DFT results

Task: estimate the GGA-PBE result for B2Co3Y [P6/mmm, no. 191].
Answer: density of electronic states g(E) within roughly 0.2 eV on either side of the Fermi level 0.556 states/eV per atom

Task: estimate the GFN1-xTB (tight binding) result for Co3PdSi4 [R3, no. 146] (under uniaxial strain of +1% in the [0001] direction).
Answer: strain energy E_s 0.499 meV atom⁻¹ and stress along the uniaxial loading direction (positive for tension) 1.217 GPa